Computed values

When Sc4Bi3Se (Cmmm) is calculated with PET-OMAD-S (machine-learned potential), the bulk modulus is 69 GPa.
We ran AM05 on HfNb2N (P4/nmm) (remark: doubtful: it includes the strain energy of another functional's geometry) and found that its E_form is -0.87 eV per atom.